DFT results

According to r²SCAN, orthorhombic Ga2AgLa in Cmcm has a σ_abs/V for a small spherical nanoparticle in water at λ = 400–700 nm of 15 μm²/μm³ and a σ_abs/V for a small spherical nanoparticle in water at λ = 700–1350 nm of 4.3 μm²/μm³.